DFT results

binary-encounter-Bethe (BEB) theory on Hartree-Fock orbitals with an ωB97M-V threshold gives gaseous MoCpMe2 (name: (cyclopentadienyl)dimethylmolybdenum) (remark: not checked against measurements; Hartree-Fock's electronic state may differ from DFT's; a ground state's spin is unsure) a 8 eV total electron ionisation (EI) cross-section of 0.146 Å², a 10 eV total electron ionisation (EI) cross-section of 0.596 Å², a 12 eV total electron ionisation (EI) cross-section of 1.81 Å², a 15 eV total electron ionisation (EI) cross-section of 4.13 Å², a 20 eV total electron ionisation (EI) cross-section of 8.91 Å² and a 30 eV total electron ionisation (EI) cross-section of 15.6 Å².